Computed values

[optPBE-vdW] LiTiIrSn in F-43m: bulk modulus = 140 GPa
[r²SCAN] NaCl (sodium chloride) in R3m, +1.5% (11-20) biaxial strain (remark: doubtful): hole mass (harmonic mean over directions) = 2.600 m_e
[PET-OMat-S (machine-learned potential)] PtCdIn in P4/nmm: elastic constant C44 = 12.75 GPa, Poisson's ratio (Hill average) = 0.419, longitudinal speed of sound in a polycrystal = 3.142 km/s, transverse speed of sound in a polycrystal = 1.174 km/s, elastic Debye temperature = 140.4 K
[HSE06] rhombohedral aluminum carbide: lattice constant a = 3.331 Å, lattice constant c = 24.94 Å, density = 2.993 g/cm³, mean distance to the nearest neighbour = 1.960 Å, shortest distance from Al to its first shell of neighbours = 1.913 Å, longest distance from Al to its first shell of neighbours = 2.165 Å [experiment: a = 3.33, c = 24.89 Å (9R, X-ray diffraction), density = 2.95 g/cm³ (D71)]
[PBEsol] ordered Mg0.5Hg0.25Zn0.25Se0.25Te0.75 in Amm2: volume = 30.5 Å³ per atom
[HSE06] Y3ScO6 in R3, +1.6% strain along the [0001] axis, no transverse cell relaxation: calculated smallest direct gap = 6.406 eV, energy relative to the unstrained cell = 2.157 meV/atom, uniaxial stress, positive in tension = 3.149 GPa
[PBEsol] Na2BaSiSe4 in I-42m: energy of formation = -1.16 eV per atom
[PBEsol] CaZn5Se2Te4 in P3m1: mean electron mass = 0.11 electron masses
[r²SCAN] Pd2AgS4 in P2/m: mean distance from the Pd site to its first shell of neighbours = 2.387 Å
[vdW-DF] CaCu3PdZn2 in Fmm2 (remark: doubtful): density of states within about 0.2 eV of the Fermi level = 0.350 states/eV per atom
[r2SCAN+D3(BJ)] ZrTe5 (zirconium pentatelluride) in Cmcm, -1% (001) biaxial strain: longest distance from Te to its first shell of neighbours = 3.607 Å, strain normal to the (001) plane = 0.367 %
[MS-B86bl] Li4MnPd5 in P4/mmm (remark: not the ground state): spin polarisation near the Fermi level = -5.66 %, largest spin moment on one atom = 4.083 μB
[PET-MAD-S 1.6 (machine-learned potential)] ordered Zr0.25Ti0.75Si0.75Ge0.25 in Pm, [100]–[010] shear strain: +1.8%: energy relative to the unstrained cell = 1.081 meV/atom, shear stress = 1.266 GPa
[r²SCAN] CaTl2MoWO8 in R3m: mean electron mass = 2.08 electron masses
[HSE06] YCsO2 in P63/mmc: density = 5.131 g/cm³, mean distance to the nearest neighbour = 2.410 Å, lattice constant a = 3.547 Å, lattice constant c = 15.08 Å, mean distance from the Cs site to its 2 nearest neighbours = 2.678 Å
[r²SCAN] ordered CaHf0.5Ti0.5O3 in I4/m, uniaxial strain ε = +2.4% along [100]: energy relative to the unstrained cell = 4.552 meV/atom, uniaxial stress, positive in tension = 5.273 GPa
[PBEsol] Nb3W2 in I4/mmm: bulk modulus = 233 GPa
[HSE06] Y2Co6Al3B in P-6m2, uniaxial strain ε = -1% along [0001] (remark: doubtful): volume = 14.7 Å³ per atom
[rev-vdW-DF2] NaCaTlSn in F-43m: Poisson's ratio (Hill average) = 0.206, longitudinal speed of sound in a polycrystal = 3.272 km/s, transverse speed of sound in a polycrystal = 1.991 km/s, elastic Debye temperature = 217.1 K
[r²SCAN] Pt3Ni4 in Immm, magnetic ordering: ferromagnetic: volume = 12.8 Å³ per atom
[vdW-DF3-opt1] CaPd6Bi in Cmmm: calculated band gap = 0.00 eV
[r²SCAN] MgGa2SSe3 in P1: hole mass (harmonic mean over directions) = 0.625 m_e
[PBEsol] Rb2Ga2PbSn in P4mm: refractive index at 589 nm = 2.966, refractive index at 193 nm = 0.405, extinction coefficient at 193 nm = 1.538
[MACE-MPA-0 (machine-learned potential)] MnNi2Li in Fm-3m: volume = 11.8 Å³ per atom
[MS2] Cs2AuH5 in I4mm, -3% biaxial strain in the (001) plane: volume = 22.3 Å³ per atom
[HSEsol] Ba2CoPtN in P4/mmm (remark: not the ground state; doubtful): density of states within about 0.2 eV of the Fermi level = 0.309 states/eV per atom, shear modulus (Hill average) = 30.90 GPa, Young's modulus (Hill average) = 81.97 GPa, elastic constant C11 = 127.6 GPa, elastic constant C12 = 40.95 GPa, elastic constant C13 = 33.04 GPa
[optB86b-vdW] Al2Te2S3 in C2/m (remark: doubtful): mean electron mass = 0.57 electron masses
[PBEsol] ordered AgAl0.5Ga0.5Se2 in I-4, +1.6% (001) biaxial strain: mean electron mass = 0.08 electron masses
[PBEsol] ZrRuMnAl in F-43m, +1.6% strain along the [001] axis, no transverse cell relaxation: density of states within about 0.2 eV of the Fermi level = 1.114 states/eV per atom, mean Fermi velocity = 1.641 10⁵ m/s, spin polarisation near the Fermi level = -90.39 %, largest spin moment on one atom = 2.009 μB, magnetocrystalline anisotropy (positive for an easy axis) = 0.029 meV/atom, magnetocrystalline anisotropy per volume (positive for an easy axis) = 0.311 MJ/m³
[PBEsol] TaWO5 in C2/c: density = 6.608 g/cm³, mean distance to the nearest neighbour = 1.863 Å, lattice constant a = 7.633 Å, lattice constant b = 8.671 Å, lattice constant c = 7.463 Å, β of the conventional cell = 115.2 °
[SCAN] Bi2TeO6 in Aea2, +1.5% (001) biaxial strain: calculated band gap = 1.77 eV
[PBEsol] FeCo5Li2 in I4/mmm, uniaxial strain ε = -2.4% along [100]: net moment = 1.24 μB per atom